DFT results

W2ReS3Se3, 2D sheet by DFT-PBE → average nearest-neighbor distance ⟨d<sub>NN</sub>⟩ 2.445 Å, thickness excluding van der Waals radii 3.476 Å, cell parameter a 3.302 Å, lattice constant b 16.75 Å, ⟨d<sub>NN</sub>⟩ (Re site, 6-fold coordination) 2.467 Å